Calculated properties

HISS gives Mg at the Ti position (MgTi) in anatase O₂Ti (net spin 1 μB at charge +1 and 0 μB at charge 0) (remark: the same atoms are lower as another defect; such values missed their lab check) an emission linewidth at 0 K for electron capture by the +1 charge state of 0.66 eV.

DD-r2SCAN predicts that the Te–Ge complex (TeSi–GeSi) in Si (net spin 0 μB at charge +2 and 1 μB at charge +1) (remark: such values missed their lab check) has an emission linewidth at 0 K for electron capture by the +2 charge state of 0.07 eV and a spectral width of the emission at T = 0 K (h⁺ capture, initial q = +1) of 0.08 eV.

DD-r2SCAN predicts that Tc on In's site in bixbyite In2O3 [Ia-3] (on the In site with 6 O neighbours at a mean 2.19 Å, net spin 2 μB at charge +2 and 3 μB at charge +1, in a metastable form at charge +1) (remark: the host also self-traps holes; such values missed their lab check) has a spectral width of the emission at T = 0 K (h⁺ capture, initial q = +1) of 0.49 eV.

DD-r2SCAN gives the vacancy–O complex (VN–ON) in beta-N₄Si₃ (on the N site with 3 Si neighbours at a mean 1.73 Å and the N site with 3 Si neighbours at a mean 1.74 Å, net spin 0 μB at charge -2 and 1 μB at charge -3) (remark: such values missed their lab check) a spectral width of the emission at T = 0 K (h⁺ capture, initial q = -3) of 0.58 eV.

HISS predicts that the vacancy–Ti complex (VO–TiGa) in monoclinic Ga₂O₃ (on the Ga site with 6 O neighbours at a mean 2.00 Å and the O site with 4 Ga neighbours at a mean 2.01 Å, net spin 0 μB at charge +3 and 1 μB at charge +2) (remark: one charge is never the lowest (negative U); the pair isn't bound at some charges; the host also self-traps holes; such values missed their lab check) has a spectral width of the emission at T = 0 K (h⁺ capture, initial q = +2) of 0.60 eV.

r2SCAN gives the Cd–Ca complex (CdGa–CaGa) in gallium nitride GaN (net spin 1 μB at charge -1 and 0 μB at charge -2, in a metastable form at charge -2) (remark: the pair isn't bound at some charges; such values missed their lab check) an emission linewidth at 0 K for electron capture by the -1 charge state of 0.35 eV and a spectral width of the emission at T = 0 K (h⁺ capture, initial q = -2) of 0.30 eV.

HSE06 gives the Ta–N complex (TaHf–NO) in baddeleyite-type HfO₂ (on the O site with 4 Hf neighbours at a mean 2.20 Å, net spin 1 μB at charge +1 and 0 μB at charge 0, in a metastable form at charge +1) (remark: one charge is never the lowest (negative U); such values missed their lab check) an emission linewidth at 0 K for electron capture by the +1 charge state of 0.54 eV.

HISS gives Re at the Al position (ReAl) in alpha-Al₂O₃ [R3̄c, No. 167] (net spin 2 μB at charge 0 and 1 μB at charge -1) (remark: such values missed their lab check) an emission linewidth at 0 K for electron capture by the 0 charge state of 0.70 eV and a spectral width of the emission at T = 0 K (h⁺ capture, initial q = -1) of 0.73 eV.

HISS predicts that Y on Zr's site next to a vacancy of O in HfZrO4 [Pc] (on the O site with 1 Hf + 2 Zr neighbours at a mean 2.11 Å, net spin 0 μB at charge +1 and 1 μB at charge 0) (remark: the host also self-traps holes; such values missed their lab check) has a spectral width of the emission at T = 0 K (h⁺ capture, initial q = 0) of 0.53 eV.

DD-r2SCAN gives Si at the Y position (SiY) in cubic O₃Y₂ [Ia3̄, No. 206] (on the Y site with 6 O neighbours at a mean 2.28 Å, net spin 0 μB at charge -1 and 1 μB at charge -2, in a metastable form at charge -1) (remark: it has rearranged away from the named sites; the host also self-traps holes; such values missed their lab check) a spectral width of the emission at T = 0 K (h⁺ capture, initial q = -2) of 0.52 eV.

DD-r2SCAN predicts that Mo on Al's site in wurtzite AlN [P63mc] (net spin 0 μB at charge +3 and 1 μB at charge +2) (remark: such values missed their lab check) has an emission linewidth at 0 K for electron capture by the +3 charge state of 0.58 eV.

DD-r2SCAN predicts that N in an interstitial position (Nᵢ) in monoclinic O₂Zr [P2₁/c, No. 14] (net spin 0 μB at charge +3 and 1 μB at charge +2) (remark: such values missed their lab check) has an emission linewidth at 0 K for electron capture by the +3 charge state of 0.66 eV.